{"formula": "Pm-3m SrTiO3(110) on I-42d CuAlS2(101)", "xc": "r²SCAN+rVV10 with HSE06 band edges", "valence band discontinuity ΔE_v (positive if higher in SrTiO₃) [eV]": -2.33, "conduction band discontinuity ΔE_c (positive if higher in SrTiO₃) [eV]": -2.13}
{"formula": "Pm-3m SrTiO3(110) on P42/mnm Bi2MgO6(110)", "xc": "r²SCAN+rVV10", "separation work [J m⁻²]": 1.56, "minimum distance across the interface d_min [Å]": 1.90, "interface dipole Δ [eV]": -1.47}
{"formula": "tetragonal Rb₂K₂Ge₈Si", "sg": "I4mm", "xc": "r²SCANh", "volume [A^3/atom]": 31.9}
{"formula": "Sc5Ti3Mo2B14C3", "sg": "P3m1", "xc": "DFT (r2SCAN)", "formation energy per atom [eV/atom]": -0.83}